Computed values

1. W in the Σ11 (332) symmetric grain boundary with a [11̄0] tilt axis in bcc Mo, 1.07 solute atoms per nm²: DFT-r2SCAN (remark: this method missed its lab check; the solute's site lies off the boundary plane) segregation energy from its most stable site in bulk Mo (negative if bound) (most stable site) 0.01 eV